At the HSE06 hybrid DFT level, As2BaO8Sr2 (R-3m) shows a clamped-ion dielectric permittivity ε(∞) of 3.11, a refraction index of 1.76, a double refraction of 0.012, an optical reflectivity at photon energies below Eg of 0.076 and an electronic part of the polarisability (αel) of 18.5 Å³ per formula unit. According to r2SCAN meta-GGA, CuPPtS2 (Cmc2_1) has a u_rms(Cu) along a at 298 K of 0.102 Å, an rms displacement of Cu along the b axis at 298 K of 0.090 Å, an rms thermal displacement of Cu atoms parallel to c at 298 K of 0.102 Å, a u_rms(Pt) along a at 298 K of 0.057 Å, an rms displacement of Pt along the b axis at 298 K of 0.057 Å and an rms thermal displacement of Pt atoms parallel to c at 298 K of 0.057 Å. At the r2SCAN meta-GGA level, Cu2S3Si (Cmc2_1) shows a largest ωLO among the polar modes of 583 cm⁻¹. According to r²SCAN+rVV10, AsBrS (P2_1/c) (at 300 K) has a median phonon group velocity (heat-carrying modes, κ_max direction) of 1.0 km/s and a τ_median of heat carriers along the axis of largest κ of 5.0 ps. According to r²SCAN+rVV10, 3R-Se2Ta has an average on-site IFC (Ta) of 234 N/m and an average on-site IFC (Se) of 160 N/m. According to r²SCAN+U, Na4NiTeO6 (P-1) has an average on-site IFC (Na) of 76 N/m, an average on-site IFC (Ni) of 189 N/m, an average on-site IFC (Te) of 721 N/m and an average on-site IFC (O) of 201 N/m. According to r²SCAN with spin–orbit coupling, N2S2SeY4 (C2/m) has a thermopower of the undoped material at 900 K assuming DOS-proportional scattering of 306 μV K⁻¹. At the r²SCAN+rVV10 level, Nb(S2)(P2S6) (Cmce) (at 300 K) shows a median speed of the phonons responsible for heat conduction along the hardest heat-flow direction of 1.0 km/s and a median lifetime of phonons carrying heat along the worst-conducting direction of 12 ps.